First-principles data

crystal & space group & case & method & result \\
\hline
Cu & Fm$\bar{3}$m & substitutional-interstitial Mg-H pair (Mg on the Cu site), supercell size: 108 sites & r²SCAN & pair separation r(Mg–H) for the most stable structure identified 3.09 Å \\
gaseous MgHEt⁺ & - & doublet, cation of: ethylhydridomagnesium & ωB97X-D3(BJ) & distance from central Mg to ligand H 1.657 Å; distance from central Mg to ligand C 2.299 Å; C–Mg–H interatomic angle 175 deg \\
gaseous MgH(NHMe)⁻ & - & doublet, anion of: hydrido(methylamido)magnesium & ωB97X-D3(BJ) & distance from central Mg to ligand H 1.786 Å; Mg-N internuclear distance 1.959 Å; H–Mg–N interatomic angle 121 deg \\
gaseous MgH(vinyl)⁻ & - & doublet, anion of: hydrido(vinyl)magnesium & ωB97X-D3(BJ) & distance from central Mg to ligand H 1.784 Å; distance from central Mg to ligand C 2.146 Å; C–Mg–H interatomic angle 120 deg \\